{"compound": "Rh bulk crystal", "space_group": "Fm-3m", "system": "etch reaction Rh(s) + 2 Hhfac(g) → Rh(hfac)2(g) + H2(g)", "method": "r2SCAN+rVV10", "overall ΔE per removed atom [eV]": 1.67}
{"compound": "clean (0001) facet of α-Al2O3", "system": "reaction Al* + 3 CH3COOH(g) → Al vacancy holding 3 H + Al(CH3COO)3(g) at a top Al atom (originally bonded to 3 O), 1.37 nm² surface cell", "method": "r2SCAN+rVV10", "remark": "this method missed its lab check on which materials etch", "overall ΔE per removed atom [eV]": -2.46}
{"compound": "(10-14) facet of NiCl2", "system": "reaction Ni* + 2 Cl* + 2 H2O(g) → Ni vacancy + Ni(OH)2(g) + 2 HCl(g) at a top Ni atom (originally bonded to 5 Cl), 1.44 nm² surface cell", "method": "HSE06-D3(BJ)//r2SCAN+rVV10", "remark": "r2SCAN+rVV10 missed its lab check on which materials etch", "overall ΔE per removed atom [eV]": 5.07}
{"compound": "α-AlF3(01-12) (CN = 5 site)", "system": "reaction Al* + 3 F* + 2 Ga(NMe2)3(g) → Al vacancy + AlF(NMe2)2(g) + 2 GaF(NMe2)2(g) at a top Al atom (originally bonded to 5 F), 1.92 nm² surface cell", "method": "HSE06-D3(BJ)//r2SCAN+rVV10", "remark": "r2SCAN+rVV10 missed its lab check on which materials etch", "overall ΔE per removed atom [eV]": 5.75}
{"compound": "GaF3 (bulk)", "space_group": "R-3c", "system": "etch reaction GaF3(s) + 3 CH4(g) → Ga(CH3)3(g) + 3 HF(g)", "method": "r2SCAN+rVV10", "overall ΔE per removed atom [eV]": 5.96}
{"compound": "fluorinated m-HfO2(-111) with 18.3 F/nm²", "system": "reaction Hf* + 4 F* + HI(g) → Hf vacancy + HfF3I(g) + HF(g) at a top Hf atom (originally bonded to already come out onto the surface, 6.3 Å from its site, and has 6 F), rebuilt surface geometry, in-plane cell area 1.31 nm²", "method": "RPBE//r2SCAN+rVV10", "remark": "r2SCAN+rVV10 missed its lab check on which materials etch; the surface has many rebuilt forms, and lower ones may exist; the surface is metastable, as it has a lower form", "overall ΔE per removed atom [eV]": 1.39}
{"compound": "LiF (bulk)", "space_group": "Fm-3m", "system": "etch reaction LiF(s) + pyridine(g) → LiF(py)(g) (py = pyridine)", "method": "HSE06-D3(BJ)//r2SCAN+rVV10", "remark": "only r2SCAN+rVV10 has a lab check's verdict", "overall ΔE per removed atom [eV]": 2.14}
{"compound": "(010) surface of fluorinated β-Ga2O3, 11.6 F atoms/nm²", "system": "reaction Ga* + 3 F* + HBr(g) → Ga vacancy + GaF2Br(g) + HF(g) at a top Ga atom (originally bonded to 3 F and 2 O), 1.37 nm² surface cell", "method": "r2SCAN+rVV10", "remark": "this method missed its lab check on which materials etch; the surface is metastable, as it has a lower form", "overall ΔE per removed atom [eV]": 4.40}
{"compound": "fluorinated bixbyite In2O3(111), with 3.4 F per nm²", "system": "reaction In* + 3 F* + 2 SiBr4(g) → In vacancy + InFBr2(g) + 2 SiFBr3(g) at a top In atom (originally bonded to 3 O and 3 F), 1.78 nm² cell", "method": "rev-vdW-DF2//r2SCAN+rVV10", "remark": "r2SCAN+rVV10 missed its lab check on which materials etch", "overall ΔE per removed atom [eV]": 2.93}
{"compound": "bulk HfF4", "space_group": "C2/c", "system": "etch reaction HfF4(s) + 3 CH3OH(g) → HfF(OCH3)3(g) + 3 HF(g)", "method": "HSE06-D3(BJ)//r2SCAN+rVV10", "remark": "only r2SCAN+rVV10 has a lab check's verdict", "overall ΔE per removed atom [eV]": 3.56}
{"compound": "ZnCl2 (bulk)", "space_group": "Pna21", "system": "etch reaction ZnCl2(s) + 2 NMe3(g) → ZnCl2(NMe3)2(g)", "method": "HSE06-D3(BJ)//r2SCAN+rVV10", "remark": "only r2SCAN+rVV10 has a lab check's verdict", "overall ΔE per removed atom [eV]": -0.44}
{"compound": "(01-12) facet of InF3", "system": "reaction In* + 3 F* + 3 Sn(acac)2(g) → In vacancy + In(acac)3(g) + 3 SnF(acac)(g) at a top In atom (originally bonded to 6 F), 1.17 nm² surface cell", "method": "rev-vdW-DF2//r2SCAN+rVV10", "remark": "r2SCAN+rVV10 missed its lab check on which materials etch", "overall ΔE per removed atom [eV]": 2.24}
{"compound": "(0001) facet of LaF3", "system": "reaction La* + 3 F* + 2 Al(CH3)3(g) → La vacancy + LaF(CH3)2(g) + 2 AlF(CH3)2(g) at a top La atom (originally bonded to 9 F), 1.33 nm² surface cell", "method": "rev-vdW-DF2//r2SCAN+rVV10", "remark": "r2SCAN+rVV10 missed its lab check on which materials etch", "overall ΔE per removed atom [eV]": 6.76}
{"compound": "(010) facet of YF3", "system": "reaction Y* + 3 F* + HCOOH(g) → Y vacancy + YF2(HCOO)(g) + HF(g) at a top Y atom (originally bonded to 8 F), 1.66 nm² surface cell", "method": "r2SCAN+rVV10", "remark": "this method missed its lab check on which materials etch", "overall ΔE per removed atom [eV]": 6.16}
{"compound": "Cu bulk crystal", "space_group": "Fm-3m", "system": "etch reaction Cu(s) + CH3COOH(g) → Cu(CH3COO)(g) + 0.5 H2(g)", "method": "RPBE//r2SCAN+rVV10", "remark": "only r2SCAN+rVV10 has a lab check's verdict", "overall ΔE per removed atom [eV]": 2.42}
{"compound": "five-coordinate site of ScF3(100)", "system": "reaction Sc* + 3 F* + HCl(g) → Sc vacancy + ScF2Cl(g) + HF(g) at a top Sc atom (originally bonded to 5 F), 1.62 nm² surface cell", "method": "ωB97M-V//r2SCAN+rVV10", "remark": "r2SCAN+rVV10 missed its lab check on which materials etch; the vacancy's form may be peculiar to r2SCAN+rVV10", "overall ΔE per removed atom [eV]": 5.56}
{"compound": "fluorinated m-HfO2(-111) with 18.3 F/nm²", "system": "reaction Hf* + 4 F* + 2 Si(CH3)3(OCH3)(g) → Hf vacancy + HfF2(OCH3)2(g) + 2 SiF(CH3)3(g) at a top Hf atom (originally bonded to already come out onto the surface, 6.3 Å from its site, and has 6 F), rebuilt surface geometry, in-plane cell area 1.31 nm²", "method": "RPBE//r2SCAN+rVV10", "remark": "r2SCAN+rVV10 missed its lab check on which materials etch; the surface has many rebuilt forms, and lower ones may exist; the surface is metastable, as it has a lower form", "overall ΔE per removed atom [eV]": 0.72}
{"compound": "amorphous HfOF2", "system": "reaction Hf* + 4 F* + Hhfac(g) → Hf vacancy + HfF3(hfac)(g) + HF(g) at a top Hf atom (originally bonded to 6 F), 1.39 nm² cell", "method": "rev-vdW-DF2//r2SCAN+rVV10", "remark": "r2SCAN+rVV10 missed its lab check on which materials etch; one site of one small amorphous model", "overall ΔE per removed atom [eV]": 2.24}
{"compound": "bare Cu2O(111)", "system": "reaction Cu* + Hacac(g) → Cu vacancy holding 1 H + Cu(acac)(g) at a top Cu atom (originally bonded to 1 O), 1.24 nm² cell", "method": "r2SCAN+rVV10", "remark": "this method missed its lab check on which materials etch; its electronic state is in doubt", "overall ΔE per removed atom [eV]": 1.74}
{"compound": "bulk CdF2", "space_group": "Fm-3m", "system": "etch reaction CdF2(s) + CH3COOH(g) → CdF(CH3COO)(g) + HF(g)", "method": "HSE06-D3(BJ)//r2SCAN+rVV10", "remark": "only r2SCAN+rVV10 has a lab check's verdict", "overall ΔE per removed atom [eV]": 2.61}
{"compound": "Y2O3(111) (bixbyite, Ia-3, fluorinated surface, 3.1 F/nm²)", "system": "reaction Y* + 3 F* + Hacac(g) → Y vacancy + YF2(acac)(g) + HF(g) at a top Y atom (originally bonded to 3 O and 3 F), 1.94 nm² surface cell", "method": "HSE06-D3(BJ)//r2SCAN+rVV10", "remark": "r2SCAN+rVV10 missed its lab check on which materials etch", "overall ΔE per removed atom [eV]": 7.68}
{"compound": "CoO (bulk)", "space_group": "Fm-3m", "system": "etch reaction CoO(s) + 2 HCOOH(g) → Co(HCOO)2(g) + H2O(g)", "method": "rev-vdW-DF2//r2SCAN+rVV10", "remark": "only r2SCAN+rVV10 has a lab check's verdict", "overall ΔE per removed atom [eV]": 1.00}
{"compound": "MnCl2 (bulk)", "space_group": "R-3m", "system": "etch reaction MnCl2(s) + pyridine(g) → MnCl2(py)(g) (py = pyridine)", "method": "r2SCAN+rVV10", "overall ΔE per removed atom [eV]": 1.02}
{"compound": "ZnF2 (bulk)", "space_group": "P42/mnm", "system": "etch reaction ZnF2(s) + 2 H(Me2amd)(g) → Zn(Me2amd)2(g) + 2 HF(g) (Me2amd = N,N'-dimethylacetamidinate)", "method": "ωB97M-V//r2SCAN+rVV10", "remark": "only r2SCAN+rVV10 has a lab check's verdict", "overall ΔE per removed atom [eV]": 2.70}
{"compound": "(100) facet of HfF4", "system": "reaction Hf* + 4 F* + H2(g) → Hf vacancy + HfHF3(g) + HF(g) at a top Hf atom (originally bonded to 6 F), 1.52 nm² surface cell", "method": "r2SCAN+rVV10", "remark": "this method missed its lab check on which materials etch", "overall ΔE per removed atom [eV]": 5.80}
{"compound": "MgF2 (bulk)", "space_group": "P42/mnm", "system": "etch reaction MgF2(s) + 2 Hacac(g) → Mg(acac)2(g) + 2 HF(g)", "method": "r2SCAN+rVV10", "overall ΔE per removed atom [eV]": 2.78}
{"compound": "LaCl3 (bulk)", "space_group": "P63/m", "system": "etch reaction LaCl3(s) + 2 pyridine(g) → LaCl3(py)2(g) (py = pyridine)", "method": "r2SCAN+rVV10", "overall ΔE per removed atom [eV]": 1.03}
{"compound": "(10-14) facet of CoCl2", "system": "reaction Co* + 2 Cl* + NH3(g) → Co vacancy + CoCl2(NH3)(g) at a top Co atom (originally bonded to 5 Cl), 1.49 nm² surface cell", "method": "HSE06-D3(BJ)//r2SCAN+rVV10", "remark": "not checked against measurements", "overall ΔE per removed atom [eV]": 1.82}
{"compound": "anatase TiO2(101) covered with 10.3 F per nm²", "system": "reaction Ti* + 4 F* + Hhfac(g) → Ti vacancy + TiF3(hfac)(g) + HF(g) at a top Ti atom (originally bonded to 4 O and 2 F), 1.16 nm² surface cell", "method": "ωB97M-V//r2SCAN+rVV10", "remark": "r2SCAN+rVV10 missed its lab check on which materials etch", "overall ΔE per removed atom [eV]": 3.72}
{"compound": "(111) facet of CaF2", "system": "reaction Ca* + 2 F* + 2 Sn(acac)2(g) → Ca vacancy + Ca(acac)2(g) + 2 SnF(acac)(g) at a top Ca atom (originally bonded to 7 F), 1.52 nm² surface cell", "method": "rev-vdW-DF2//r2SCAN+rVV10", "remark": "r2SCAN+rVV10 missed its lab check on which materials etch", "overall ΔE per removed atom [eV]": 4.40}
{"compound": "amorphous ZrF4", "system": "reaction Zr* + 4 F* + Hacac(g) → Zr vacancy + ZrF3(acac)(g) + HF(g) at a top Zr atom (originally bonded to 6 F), 1.39 nm² surface cell", "method": "r2SCAN+rVV10", "remark": "this method missed its lab check on which materials etch; one site of one small amorphous model", "overall ΔE per removed atom [eV]": 2.74}